Calculated properties

[DD-r2SCAN] 4H-SiC, substitutional rhenium impurity at the silicon site (ReSi), at a hexagonal (h) Si lattice site, total spin moment 1 μB in the 0 charge state and 0 μB in the -1 charge state (remark: such values missed their lab check): relaxation energy (charge 0, from the geometry of charge -1) = 0.24 eV, Huang Rhys factor (charge 0, from the geometry of charge -1) = 4.3, effective phonon energy (charge 0, along the 0/-1 configuration coordinate) = 43 meV, relaxation energy (charge -1, from the geometry of charge 0) = 0.23 eV, Huang Rhys factor (charge -1, from the geometry of charge 0) = 4.1, effective phonon energy (charge -1, along the 0/-1 configuration coordinate) = 42 meV
[DFT-r2SCAN] diamond cubic Si in Fd-3m, Sb on Si's site next to interstitial Cl, net spin 0 μB at charge +2 and 1 μB at charge +1 (remark: one charge is never the lowest (negative U); the pair isn't bound at some charges; such values missed their lab check): relaxation energy (charge +2, from the geometry of charge +1) = 0.21 eV, Huang Rhys factor (charge +2, from the geometry of charge +1) = 8.6, effective phonon energy (charge +2, along the +2/+1 configuration coordinate) = 24 meV, effective phonon energy (charge +1, along the +2/+1 configuration coordinate) = 15 meV
[DD-r2SCAN] baddeleyite-type HfO2, missing hafnium atom (VHf), μ_tot(q = -2) = 0 μB, μ_tot(q = -3) = 1 μB, q = -3 in a metastable atomic configuration (remark: one charge is never the lowest (negative U); a lower electronic state was found; such values missed their lab check): relaxation energy (charge -2, from the geometry of charge -3) = 3.09 eV, relaxation energy (charge -3, from the geometry of charge -2) = 4.39 eV
[DFT-HSE06] gallium nitride (GaN), substitutional copper impurity at the gallium site (CuGa), total spin moment of 1 μB in the -1 charge state and 0 μB in the -2 charge state (remark: such values missed their lab check): relaxation energy (charge -1, from the geometry of charge -2) = 0.51 eV, Huang Rhys factor (charge -1, from the geometry of charge -2) = 8.4, effective phonon energy (charge -1, along the -1/-2 configuration coordinate) = 54 meV, relaxation energy (charge -2, from the geometry of charge -1) = 0.47 eV, Huang Rhys factor (charge -2, from the geometry of charge -1) = 8.3, effective phonon energy (charge -2, along the -1/-2 configuration coordinate) = 49 meV